Simulation summary

formula & space group & measured & functional & ΔH$_{f}$ [eV/atom] \\
\hline
Sr3Pb2Be4Ti4O17 & C2 & - & r2SCAN & -2.96 \\
GaNbO4 & I41md & - & PBEsol & -2.34 \\
Rb$_{2}$CdZn$_{2}$Se$_{4}$ & Ibam & - & r2SCAN & -1.06 \\
ZnSe & - & formation enthalpy = -163 kJ/mol, or -0.845 eV/atom (stilleite) & r2SCAN & -0.85 \\
As2Se3 & Ia-3 & As2Se3 (phase not stated): formation enthalpy = -102.51 kJ/mol (single crystal, 298.15 K) & r2SCAN+rVV10 & -0.04 \\
Zn(OH)Cl & Pna21 & - & PBEsol & -1.21 \\
Sn$_{4}$S$_{5}$ & I4/m & - & r2SCAN+rVV10 & -0.42 \\
TiTaO$_{4}$ & Pmc2$_{1}$ & - & PBEsol & -2.83 \\
Mg$_{4}$VO$_{5}$ & R-3m & - & r2SCAN+U & -2.86 \\
barium hexafluorostannate & R-3 & - & r2SCAN & -3.37 \\
DySi3O & P21/m & - & r2SCAN+rVV10 & -1.35 \\
Na2PdH4 & Cmce & - & r2SCAN+rVV10 & -0.28 \\